{"compound": "clean anatase-TiO2(101) slab", "system": "surface Ti atom (bonded to 5 O, and to O of the adsorbate; 0.9 Å below the adsorbate-free surface's top heavy atom; one of 2 alike) beside intact adsorbed acetylacetone (enol), areal coverage of 0.86 per square nanometer", "method": "r2SCAN ΔSCF on r2SCAN+rVV10 geometries", "remark": "less sure, as electrons probably drifted into a level that the hole pulls down; less sure for a transition metal in a compound", "core-level Ti 2p3/2 binding-energy shift (relative to the substrate's own line) [eV]": -0.13, "final-state (screening) part of the Ti 2p3/2 shift (relative to the substrate's own line) [eV]": 0.23}